We ran RPBE on Mn at the Σ19 (116)[1-10] STGB in bcc Mo (1 solute atom per 0.61 nm²) (remark: only its sign in r2SCAN was checked against measurements) and found that its Rice-Wang change in cleavage work per impurity atom (negative when embrittling), impurity left in place on cleavage is 0.18 eV.